Calculated properties

r²SCAN on HSE06 geometries run on low quartz (SiO₂), complex of substitutional carbon on the silicon site and a vacancy on the silicon sublattice, charge -3, spin 1/2, about C1 symmetry, nucleus: C with 3 O at 1.20 to 1.35 Å, part of the defect, 8.78 Å from the atom with the most spin (remark: HSE06, which gave the structure, may spread the hole too far) finished: Voronoi spin population of the atom = 0.000 electrons
BEEF-vdW on rev-vdW-DF2 geometries run on clean (110) facet of RuAl, ordered monolayer of the alcohol C18H38O (R-OH → RO* + ½ H2, R = octadecyl), 3.99 × 10¹⁴ molecules/cm², 1 per cell (remark: not checked against measurements; r2SCAN+rVV10's magnetism here may be an artefact) finished: monolayer formation energy per molecule from the uncoated substrate and the vapor (negative values favorable) = -2.02 eV, surface work function prior to functionalisation = 4.90 eV
HISS run on 4H-SiC, complex of substitutional scandium on the silicon site and a carbon self-interstitial, Si_k site, net magnetic moment 0 μB when the charge is -1 and 1 μB when it is -2 finished: mass-weighted structural difference ΔQ = (Σ mi ΔR_i²)^½ between charge states -1 and -2 = 1.12 amu^½ Å, largest shift in atomic position between the relaxed -1 and -2 charge states = 0.10 Å
PBEsol run on pseudomorphic Pt on bare c-TaN(100) (remark: the same calculation in r2SCAN+rVV10 missed its lab check on wetting; depends on the slab's thickness, as the crystal is unstable; a layer relaxed to another structure in this method; includes a change of the substrate itself; a soft, vacancy-free slab, unlike the real crystal) finished: energy cost per atom of growing monolayer 2 from strain-free bulk metal = 0.50 eV
PBEsol on r²SCAN+rVV10 geometries run on a shorted capacitor of wurtzite Al0.67Sc0.33N (0001) between Pt(111) electrodes, 8 cation planes thick, ordered alloy with zigzag chains of the rarer cation, fcc Pt strained to fit the film, abrupt single-domain model, with Ta in place of the metal of the electrode's first plane at its top interface, polarized away from the top interface (remark: not checked against measurements; an electrode reconstructed) finished: out-of-plane electric field in the film (negative when opposite to the polarization) = 7.7 MV/cm
B3LYP-D4/C-PCM run on first TS in the Sn-O bond-breaking reaction of HF₂⁻(aq) with the SnO₂ model cluster Sn(OH)₃-OSn(OH)₃, 3 further explicit waters, etchant at 1 mol/L, a path on which the metal first binds the new group; at this point: Sn-F forms and H transfer finished: abs(ν_imag) = 83 1/cm, bond-forming Sn–F distance = 2.490 Å, entering group–reaction centre–leaving group angle = 109 degrees
PBEsol run on supported 3-atom Al cluster on adsorbate-free C54-TiSi₂(001), putative global minimum, unreacted with the surface (remark: the same calculation in r2SCAN+rVV10 missed its lab check; rests on an intact structure that is metastable against reacting with the surface; the thin slab distorts; the surface is metastable, as it has a lower form) finished: island binding energy per atom with respect to well-separated adatoms (> 0 if bound) = 0.42 eV, adatom detachment energy (one atom, final state an isolated adatom) = 0.58 eV
r2SCAN run on a-InGaO (In:Ga = 1:5), Ga atom (with a share of the trapped electrons; neighbours O at 1.97, 2.00, 2.08 and 2.10 Å; nearest metal Ga at 2.52 Å; 1.55 Å from the defect) at an O vacancy with one H 2.2 Å away (charge -1; as H on metal; the missing O was bonded to 3 Ga; the metals nearest to the vacant site are Ga at 1.5 Å, Ga at 1.6 Å, Ga at 2.2 Å, In at 3.2 Å and Ga at 3.4 Å) (remark: such values missed their lab check; a learned potential made the glass; metals trap two of the electrons, and in HSE06 such forms are almost never as stable as charge +1) finished: NQCC C_Q for Ga-71 = -12.6 MHz, ηQ = 0.61
PBEsol on r²SCAN+rVV10 geometries run on unsupported (001) nanosheet comprising 6 cationic layers of orthorhombic Pca21-ZrO₂, P along c, 1×2 supercell, 2 × (OH⁻ on the P+ face, H⁺ on the P− face), 1 Y_Zr and 1 H_i per 53 Å² cell, dopants in the surface cation layer of the P+ face (remark: not checked against measurements; includes a lasting rearrangement of the host; sensitive to the arrangement of H) finished: Δ[E_vac(+P face) − E_vac(−P face)] on doping = -0.50 eV
HSE06 (partly with r²SCAN force constants) + T-matrix and Boltzmann transport run on cubic diamond (C), selenium at a substitutional site, q = +1, S = 1/2, no scattering by free electrons or holes (remark: the same calculation in r2SCAN missed its lab check on dopants that give free carriers; leaves out scattering by the defect's spin or reorientation; rough, as it's largely extrapolated to long waves; from a small supercell, whose images affect the defect strongly) finished: κL at room temperature with 1 × 10²¹ defects/cm³ = 106 W/m·K
r²SCAN+rVV10 run on bare Ru(0001), band of the antisymmetric deformation of CH3 bonded to N (mixed with the umbrella of CH3 bonded to N; the higher in wavenumber of 2 such; 15 modes per cell) at the reacting site after the step Ti(NMe2)4 → Ti(NMe2)3* + NMe2*, 1.0 nm² cell (remark: the product may have lower forms) finished: relative contribution of the named vibration to the band = 80 %
r²SCAN+rVV10 run on hydroxylated (0001) slab of hexagonal La₂O₃ (OH coverage: 10.0 nm⁻²), surface O atom (bonded to H and 2 La, and to Zr of the adsorbate; donating an H bond to O; level with the adsorbate-free surface's top heavy atom; one of 2 alike) beside the adsorbed product of the step O-H* + ZrCl4 → O-ZrCl3* + HCl, θ = 0.83 nm⁻² (remark: one of several forms of this termination; the surface is metastable, as it has a lower form; the product may have lower forms) finished: O-H bond distance = 0.97 Å, shortest O–La bond length = 2.53 Å, longest O–La bond = 2.92 Å, d(O–Zr_ads) = 2.14 Å, d(H···O) of the donated H-bond = 2.11 Å
rev-vdW-DF2//r²SCAN+rVV10 run on clean surface of amorphous HfO₂, etch step F2(g) → 2 F (together on 1 Hf), with the surface's Hf-O and O-O formed, and O-Hf parted (F2 breaking its F-F bond), surface area of 1.19 nm² per cell (remark: not checked against measurements; one patch of a glass that a learned potential made; other bonds change too) finished: ΔE from the separated reactants to the product = -3.62 eV
PBEsol with spin–orbit coupling + Landauer transport run on Cu at the Σ5 (210)[001] symmetric tilt grain boundary in bcc W, substituting for W, 1.11 solute atoms per nm² (remark: the same calculation in r2SCAN missed its lab check on pure metals' clean boundaries; may not be converged) finished: ΔγGB (specific resistance change from the clean GB) = -0.010 fΩ m², Sharvin-corrected specific resistance = 1.58 fΩ m², average probability of electron reflection = 55.6 %, area-normalized Landauer conductance = 0.3521 ×10¹⁵ S/m²
r²SCAN+rVV10 run on bare Pt(111), surface Pt atom (bonded to 9 Pt, and to C and Ni of the adsorbate; 0.2 Å above the adsorbate-free surface's top heavy atom; one of 2 alike) beside the adsorbed product of the step Ni(CO)4 → Ni(CO)3* + CO*, coverage 0.94 per nm² (remark: the program warned about the relaxation's electronic state; the product may have lower forms) finished: shortest Pt–Pt bond length = 2.74 Å, upper end of the Pt–Pt bond-length range = 2.94 Å, d(Pt–C_ads) = 1.96 Å, d(Pt–Ni_ads) = 2.55 Å
CCSD(T)//ωB97X-D3(BJ) run on dissociative ionization of the gas-phase tetrahydrofuran adduct AlBr₃·thf by electron impact into Br⁺, neutral AlBr₂·thf and 2 electrons, thf: tetrahydrofuran (remark: not checked against measurements) finished: minimum energy thermochemically required for the reaction at 0 K = 16.26 eV
HSE06 run on HfZrO₄ (Pc), complex of substitutional lanthanum on the zirconium site and substitutional nitrogen on the oxygen site, ordered alloy, ground-state structure in each charge state (remark: the supercell may bias an open shell's anisotropy; its two charges lie on unlike sites or axes; not checked against measurements) finished: ε(+1/0) − E_VBM at ΔV/V = +1.5% (hydrostatic) = 2.034 eV, thermodynamic transition level ε(+1/0) relative to the valence band maximum under -2% biaxial strain in the (001) plane = 1.756 eV, thermodynamic transition level ε(+1/0) relative to the valence band maximum under +2% biaxial strain in the (001) plane = 2.211 eV, CTL (+1/0) referenced to the valence band edge at +1% strain, uniaxial loading along [100] = 1.980 eV
rev-vdW-DF2 run on surface reaction hfac(ads) + H₂O(ads) → Hhfac(ads) + OH(ads) on Rh(100), Hhfac: hexafluoroacetylacetone (enol), hfac: hexafluoroacetylacetonate (remark: this method missed its lab check; a lower minimum lies just before the saddle) finished: activation energy Ea (reference: reactants adsorbed separately) = 0.03 eV
r2SCAN run on a-InGaO (In:Ga = 3:1), In atom (neighbours O at 2.08, 2.13, 2.14 and 2.16 Å; H at 1.85 Å; nearest metal In at 3.26 Å; 1.85 Å from the defect) at an O vacancy holding one H (charge +1; as H on metal; the missing O was bonded to 4 In; nearest metals In at 1.9 Å, In at 2.3 Å, In at 2.6 Å, In at 2.8 Å and In at 3.3 Å) (remark: not checked against measurements; a learned potential made the glass; without the cell's charged background, about 0.2 eV higher per unit of positive charge; with the core hole its sign may differ) finished: ΔEB(In 1s, initial state) with respect to the pristine-film In average = 0.53 eV, In 1s binding energy shift in the initial-state approximation, relative to the same atom without the defect = 0.47 eV
r²SCAN with a full core hole run on amorphous InGaZnO₄ with a low mass density of 5.24 g cm⁻³, O atom (neighbours Ga at 1.85 Å (which has 5 O), Zn at 1.85 Å (4 O), In at 2.11 Å (5 O)), no defects, quench #7, broadening = 1 eV, energy calibrated to expt. ZnO peak (remark: such values missed their lab check; a learned potential made the glass) finished: O K-edge XANES onset energy at σ = 0.25 Mb = 532.52 eV, E_centroid (O K-edge XAS, 528–548 eV) = 538.34 eV, O K-edge XAS peak position (1st of 3 peaks) = 535.9 eV, energy position of oxygen K-edge XANES peak 2 of 3 = 544.7 eV, hν at O K-edge XAS peak 3 of 3 = 547.0 eV
RPBE//rev-vdW-DF2 run on SiH₃CH₃* → SiH₂CH₃* + H* on Si-precovered Co/Si-terminated CoSi(100) (13.7 Si/nm²), in-plane cell area 1.17 nm² finished: activation energy of the reverse reaction from the separately adsorbed products = 1.98 eV, transition-state energy relative to the gas-phase reactant = 0.94 eV
rev-vdW-DF2//r²SCAN+rVV10 run on H/Si(110) surface, H-covered everywhere but the reaction site, reaction C2H4(g) → C2H4* (addition to dangling bonds; one C atom bonds to each site) at two top atoms that face each other across a trough (bare Si and bare Si), A = 1.25 nm² per surface cell (remark: not checked against measurements; one of the step's bonds has already formed) finished: reactant adsorption energy (negative if bound) = -0.53 eV
DD-PBE0 on HSE06 geometries run on AlN, complex of substitutional boron on the aluminum site and substitutional hafnium on the aluminum site, charge 0, spin 1/2, about C1 symmetry, nucleus: Al with 4 N at 1.88 to 1.95 Å, 2.87 Å from the atom with the most spin finished: Voronoi spin population of the atom = 0.097 electrons
r²SCAN-D4/SMD//B3LYP-D4 with no outer waters run on aqueous conversion of [Ru(C3H2O4)(OH)(H2O)4]⁻ (octahedral, singlet, ligand bound by 1 carboxyl O) to [Ru(C3H2O4)(OH)(H2O)3]⁻ (octahedral, singlet, ligand bound by 2 carboxyl O), balanced by liquid water; ligand, in any protonation state: malonate (remark: not checked against measurements) finished: standard Gibbs free energy change at 25 °C = -15.9 kJ/mol
binary-encounter-Bethe (BEB) theory on G0W0 levels//ωB97X-D3(BJ) run on gaseous NbFCl4, name: tetrachlorofluoroniobium (remark: not checked against measurements) finished: maximum total electron ionization cross section σ_max = 18.3 Å², electron energy E_max at peak ionization cross section = 76 eV
rev-vdW-DF2//r²SCAN+rVV10 run on CH4 adsorbed on GaAs(100)-(2×2), ending in As dimers with one H each, coverage 0.78 per nm², intact (remark: not checked against measurements) finished: adsorption energy E_ads (negative = exothermic) = -0.14 eV
r2SCAN run on diffusion of the pair of substitutional Zn and a vacancy on Al sites along the coincidence interface of Al3Sc(111) with O-terminated α-quartz SiO2(0001), commensurate 3:4 interface supercell, rotated 30°, SiO₂ strained 1.7%/1.7% (remark: this method missed its lab check; an idealized interface; a lower structure may exist) finished: energy barrier to migration along [10-1] = 2.60 eV, energy barrier to migration along [-12-1] = 2.60 eV, lowest activation energy for migration along the boundary minus that in the bulk = 1.52 eV, migration barrier in the easiest direction minus the bulk's, plus the segregation energy = -0.58 eV
HSE06 run on ZnO, complex of substitutional lithium on the zinc site and a vacancy on the oxygen sublattice, charge 0, spin 1/2, about Cs symmetry, nucleus: Zn with 3 O at 1.93 to 1.94 Å, 3.27 Å from the atom with the most spin (remark: this charge is never the stable one) finished: quadrupole coupling constant of ⁶⁷Zn = 41.8 MHz, quadrupolar asymmetry parameter ηQ = 0.01, Voronoi spin population of the atom = 0.179 electrons, atomic s spin population ρs (PAW sphere) = 0.021 electrons, Np↑ − Np↓ in the atom's PAW sphere = 0.029 electrons, d contribution to the site's PAW-sphere spin magnetisation = 0.007 electrons
LAK with a full core hole on r²SCAN geometries run on amorphous In-Ga-Zn oxide (In:Ga:Zn = 4:1:1), O atom (neighbours In at 2.03 Å (which has 5 O), In at 2.11 Å (5 O), In at 2.19 Å (4 O); 2.59 Å from the defect) at an O vacancy (charge +2; the missing O was bonded to 3 In; nearest metals In at 2.3 Å, In at 2.5 Å, In at 2.8 Å, In at 3.0 Å and In at 3.1 Å) (remark: such values missed their lab check; a learned potential made the glass) finished: shift in the O K-edge absorption threshold with respect to the same atom without the defect = -0.08 eV, O K-edge absorption centroid shift relative to the same atom without the defect = -0.33 eV
HSE06 run on monoclinic ZrO₂, complex of substitutional chlorine on the oxygen site and substitutional silicon on the zirconium site, charge 0, spin 1/2, on the O site with 3 Zr at a mean 2.09 Å, about C1 symmetry, nucleus: O with 4 Zr at 2.12 to 2.31 Å, 2.12 Å from the atom with the most spin (remark: this charge is never the stable one) finished: isotropic ¹⁷O HFCC = 1.26 MHz, ¹⁷O anisotropic hfi parameter (A∥ − a)/2 = -6.47 MHz, ¹⁷O CQ = 0.28 MHz, quadrupolar asymmetry parameter ηQ = 0.64, Voronoi spin population of the atom = 0.073 electrons, Np↑ − Np↓ in the atom's PAW sphere = 0.015 electrons
r2SCAN run on monoclinic Ga₂O₃, complex of substitutional beryllium on the gallium site and a vacancy on the oxygen sublattice, CN(Ga site) = 6 O at 2.00 Å on average, CN(O site) = 3 Ga at 1.87 Å on average, total moment 1 μ_B in the 0 charge state and 0 μ_B in the -1 charge state, using the metastable structure of the 0 charge state (remark: one charge is never the lowest (negative U)) finished: mass-weighted structural difference ΔQ = (Σ mi ΔR_i²)^½ between charge states 0 and -1 = 3.04 amu^½ Å, largest shift in atomic position between the relaxed 0 and -1 charge states = 0.23 Å
PBEsol on HSE06 geometries run on alpha-Al₂O₃ (R-3c), complex of substitutional magnesium on the aluminum site and substitutional magnesium on the aluminum site, charge -1, spin 1/2, about C1 symmetry, nucleus: O with 2 Al at 1.83 to 1.95 Å and 2 Mg at 2.02 to 2.29 Å, with the most spin finished: isotropic ¹⁷O HFCC = -19.5 MHz, ¹⁷O anisotropic hfi parameter (A∥ − a)/2 = -75.7 MHz, ¹⁷O CQ = -7.99 MHz, Voronoi spin population of the atom = 0.495 electrons